Task: estimate the MS-PBEl result for AuSbSn [P3m1].
Answer: mean atomic volume 24.7 Å³/atom

Task: estimate the MACE-MPA-0 (machine-learned potential) result for Cu2SiO4 [I-42d].
Answer: VRH shear modulus G 26.42 GPa, E$_{VRH}$ 73.64 GPa, elastic stiffness constant C$_{11}$ 148.6 GPa, elastic stiffness constant C$_{12}$ 116.4 GPa, elastic stiffness constant C$_{13}$ 102.6 GPa and elastic stiffness constant C$_{33}$ 119.2 GPa

Task: estimate the r²SCAN result for ordered MgS$_{0.25}$Te$_{0.75}$ [Pmm2].
Answer: E$_{f}$ -1.18 eV per atom

Task: estimate the PBEsol result for F$_{2}$InO$_{6}$ScSe$_{2}$ [Pm] (remark: without LO-TO splitting).
Answer: highest-frequency Γ mode without LO–TO splitting 841 cm^-1

Q: What does MACE-MPA-0 (machine-learned potential) give for AlAs$_{2}$In$_{5}$Sb$_{4}$ [P3m1]?
A: The minimum optical phonon frequency ω$_{min}$ at the Γ point (imaginary modes negative) is 22.44 cm^-1.

Task: estimate the HSE06 result for Ga$_{2}$InN$_{3}$ [I-4m2].
Answer: theoretical energy band gap 1.85 eV

Task: estimate the HISS+SOC result for BaO$_{8}$S$_{2}$Sr [R-3].
Answer: minimum optical phonon frequency ω$_{min}$ at the Γ point (imaginary modes negative) 65.19 cm^-1

Q: What does r²SCAN give for VWZr [P4/nmm]?
A: The room-temperature resistivity is 50.1 uOhm cm.